Simulation summary

At the DFT (r2SCAN) level, the 13 O atoms (those within 4 Å of the defect) at an O vacancy holding one H (charge -1; as H on metal; the missing O was bonded to 1 In and 3 Ga; nearest metals Ga at 2.0 Å, Ga at 2.2 Å, Ga at 2.5 Å, In at 2.5 Å and In at 2.9 Å) in amorphous InGaZnO4 (remark: not checked against measurements; a learned potential made the glass; metals trap two of the electrons, and in HSE06 such forms are almost never as stable as charge +1; without the cell's charged background, about 0.2 eV higher per unit of positive charge) shows a mean initial-state O 1s binding-energy shift (relative to the same atoms without the defect) of 0.04 eV.